Calculated properties

compound, symmetry, system, functional, result
Al4Ni3Co, P4/mmm, "substitutional Pt impurity at the Ni site (PtNi) (next to 8 Al and 6 Ni), 16.7% Pt doping, +1.5% biaxial strain in the (001) plane", PBE, mean density of states in a window of roughly ±0.4 eV centred on E_F 0.537 states/eV per atom; spin polarisation of the electronic states near the Fermi level -7.58 %; M_tot per cell 0.879 μB; largest atomic spin magnetic moment 0.337 μB
Ca2SbCl, P3m1, -, PET-MAD-S 1.6 (machine-learned potential), K_0 29 GPa
Ge2TeSe, -, sheet, LDA, VBM depth below vacuum 4.31 eV
HgCdS2, R3m, "neutral Cd-site vacancy (VCd), 28-atom host supercell", r²SCAN, mean radial shift ⟨Δr⟩ of the defect's first neighbours (negative if inward) -0.121 Å; max. displacement of host atoms 0.184 Å
Cd2GeSiO6, P21/c, -, r²SCAN, average distance from Cd to its 4 nearest neighbors 2.286 Å
SnZrS4, P2/m, "2D sheet, 1-layer-thick film", r2SCAN+rVV10, mean nearest-neighbour distance 2.556 Å; thickness between the outermost atoms 2.916 Å; cell parameter a 3.656 Å; unit-cell parameter b 6.415 Å
Al4CuIr, R-3m, "(11-20) surface, d_slab = 4.1 Å", r²SCAN, mean density of states in a window of roughly ±0.2 eV centred on E_F 0.634 states/eV per atom
NiIrGe2, Pmn21, -, PBEsol, E_f -0.39 eV per atom